DFT results

HSE run on Ca6TaO8 (I4/mmm), P substituting for O (6-fold site), 1 in 16 finished: energy of substitution = 4.48 eV